Computed values

| crystal | symmetry | system | functional | result |
|---|---|---|---|---|
| Sn₂Ni₂Sm | #129 | (113) face, no spin | r²SCAN | specific surface energy 1.27 J/m² |
| ZnHgTe₂ | #115 | - | r2SCAN+rVV10 | elastic shear modulus 18 GPa; Young's modulus 48 GPa |